First-principles data

| Formula | Symmetry | System | Functional | Remark | Mean in-plane stress, positive in tension [GPa] |
|---|---|---|---|---|---|
| cubic Rb2S | - | -3% biaxial strain in the (001) plane, other dimensions held | DFT-PBE | - | -1.339 |
| TaCu3Te3Se | R3m | +1.2% biaxial strain in the (10-10) plane | DFT-PBEsol | doubtful | 0.845 |
| ordered W0.5Mo0.5O3 | Pmm2 | -4.5% biaxial strain in the (001) plane | DFT-PBEsol | - | -15.94 |
| kesterite Cu2ZnSnSe4 | I-4 | -2.25% biaxial strain in the (001) plane, other dimensions held | DFT-PBEsol | doubtful | -3.768 |
| AlBaSiH | P3m1 | -2.4% biaxial strain in the (0001) plane | DFT-PBE | - | -3.710 |
| Sn2GeTe3 | P-3m1 | -2% biaxial strain in the (11-20) plane | DFT-PBE | - | -1.711 |
| stannite-type SnZnCu2S4 | - | +2.4% biaxial strain in the (100) plane, other dimensions held | DFT-PBE | doubtful | 3.145 |
| PbGe5 | P21 | +2% biaxial strain in the (001) plane | DFT-PBEsol | - | 1.968 |